With transition-state theory on r2SCAN+rVV10, we obtain for the reaction Si-C + HF → Si-F + H-C of one molecule with one Si-C bond in amorphous SiBCN with 8% H (modelled as Si28B24N54C8H10) (at one 1.82 Å bond picked for a low transition state, with the attacked Si bonded to 3 N and 1 C, and the leaving C to 1 B and 2 Si at angles of 106° and 133° to the bond) (remark: not checked against measurements; the glass is a bond-switching model; other bonds change too; this glass's gap and easiest reactions may be those of defects; the attacked bond doesn't fully break; no tunnelling or back reaction) a log10 of the first-order rate constant in s⁻¹ at 400 °C for a molecule adjacent to the bond of 11.2 and a log10 of the first-order rate constant in s⁻¹ at 900 °C for a molecule adjacent to the bond of 11.7.

Calculations on the reaction Ti-O + NH3 → Ti-NH2 + H-O of one molecule with one Ti-O bond in amorphous phase of TiO2 (for one representative 2.02 Å Ti–O bond, attacked Ti coordinated by 6 O, leaving O by 3 Ti, at 109° and 129° to the breaking bond) with transition-state theory on r2SCAN+rVV10 (remark: not checked against measurements; a learned potential made the glass; other bonds change too; may be several orders of magnitude too high; the search is unsure in glasses with a metal; rough, as the saddle's unstable mode wasn't resolved; the attacked bond doesn't fully break; no tunnelling or back reaction) yield a log10 of the first-order rate constant in s⁻¹ at 25 °C for a molecule adjacent to the bond of -0.7 and a log₁₀ of the pseudo-first-order rate constant per bond in s⁻¹, in equilibrium with gas at 1 bar and 25 °C of -36.5.

Calculations on inward diffusion of C at the Al/Co-terminated CoAl(110) surface (1.5 C atoms/nm², from its most stable site up to 2.15 Å deep to that 2.15 to 4.3 Å deep) with RPBE + harmonic transition-state theory on rescaled rev-vdW-DF2 geometries and vibrations (remark: not checked against measurements) yield a decadic logarithm of the 200 °C rate coefficient in s⁻¹ of -9.9, a decadic logarithm of the 300 °C rate coefficient in s⁻¹ of -5.9 and a decadic logarithm of the 400 °C rate coefficient in s⁻¹ of -3.1.

With transition-state theory on r2SCAN-D4//PBE0-D3(BJ) with Lindemann falloff, we obtain for the gas-phase reaction SiI3N(C(CH3)(NCH3))(CH3) → CH3NC(CH3)NCH2 + SiHI3 (remark: the same calculation in ωB97M-V missed its lab check on main-group rates) a base-10 logarithm of the reaction rate constant in s⁻¹ at 300 °C in N2 at 100 Pa of -7.3.

With RPBE + harmonic transition-state theory on rescaled rev-vdW-DF2 geometries and vibrations, we obtain for O diffusion into the Si-terminated C54-TiSi2(111) surface (axes a < b < c, the most weakly bound atom of an adsorbed layer of 10.3 O atoms/nm² (7 per cell), with the others left on the surface, from its most stable site up to 2.15 Å deep to that 2.15 to 4.3 Å deep) (remark: not checked against measurements; the clean surface is partly reconstructed; metastable, as a structure with another adatom moved lies lower; rough, as the saddle is mainly a motion of other atoms) a decadic logarithm of the 200 °C rate coefficient in s⁻¹ of -5.4, a decadic logarithm of the 300 °C rate coefficient in s⁻¹ of -2.2 and a decadic logarithm of the 400 °C rate coefficient in s⁻¹ of 0.0.

Calculations on inward hydrogen diffusion at CoSi2(111) (Si-terminated) (the most weakly bound atom of an adsorbed layer of 10.1 H atoms/nm² (5 per cell), with the others left on the surface, from its most stable site up to 2.58 Å deep to that 2.58 to 5.16 Å deep, no tunneling) with BEEF-vdW + harmonic transition-state theory on rescaled rev-vdW-DF2 geometries and vibrations (remark: not checked against measurements; the thin clean slab is slightly more stable with its upper planes slid) yield a decadic logarithm of the 200 °C rate coefficient in s⁻¹ of 11.0, a decadic logarithm of the 300 °C rate coefficient in s⁻¹ of 11.4 and a decadic logarithm of the 400 °C rate coefficient in s⁻¹ of 11.6.

With transition-state theory on r2SCAN+rVV10, we obtain for the reaction Si-C + CH3OH → Si-OCH3 + H-C of one molecule with one Si-C bond in a-SiCN:H with 39 at.% H (modeled as Si36N22C28H54) (scission of a representative 1.89 Å bond, with 3 N and 1 C around the attacked silicon and 2 H and 2 Si around the leaving carbon, whose other bonds lie 107°, 110° and 115° from it) (remark: not checked against measurements; the glass is a bond-switching model; may be several orders of magnitude too high; no tunnelling or back reaction) a log10 of the first-order rate constant in s⁻¹ at 25 °C for a molecule adjacent to the bond of -40.4 and a log₁₀ of the pseudo-first-order rate constant per bond in s⁻¹, in equilibrium with gas at 1 bar and 25 °C of -40.4.

Calculations on the inward H diffusion step at the NiSi(111) surface terminated by Ni and Si (axes b < a < c, the most weakly bound atom of an adsorbed layer of 10.4 H atoms/nm² (8 per cell), with the others left on the surface, from its most stable site on the surface to that up to 2.15 Å deep, no tunneling) with r2SCAN+rVV10 + harmonic transition-state theory on rescaled rev-vdW-DF2 geometries and vibrations (remark: not checked against measurements; metastable, as a structure with two adatoms bonded lies lower) yield a decadic logarithm of the 200 °C rate coefficient in s⁻¹ of 7.0, a decadic logarithm of the 300 °C rate coefficient in s⁻¹ of 8.0 and a decadic logarithm of the 400 °C rate coefficient in s⁻¹ of 8.8.